Al9Ni2 [P2_1/c], neutral Ni monovacancy (V_Ni), 44-atom supercell, Al-rich conditions | DFT (r2SCAN) | formation energy 0.71 eV
KCNSe [Pbcm], (010) surface, 13.4 Å film | DFT-PBEsol | electron affinity 1.97 eV
Ca4IrPt [C2/c], (001)-oriented surface, thickness t = 10.5 Å | MS-PBEl | work function 2.65 eV
Hf2V3Fe [R-3m], neutral Hf vacancy, 24-atom cell, from the pure elements | optB88-vdW (remark: doubtful: it includes the strain energy of another functional's geometry) | formation energy 4.70 eV